Calculated properties

K2CdSiTe4 in Fmm2 / DD-PBE0+SOC / calculated band gap: 1.31 eV